Calculated properties

| crystal | space group | method | theoretical VBM–CBM gap [eV] |
|---|---|---|---|
| K3PS4 | Pnma | HSE06 | 4.09 |
| La2GdO3 | P-3m1 | HSE06 | 0.00 |
| cesium thallium bromide CsTl3Br8 | P-3m1 | HSE06 | 2.29 |
| RbBa2TaO5 | Immm | HSE06 | 4.79 |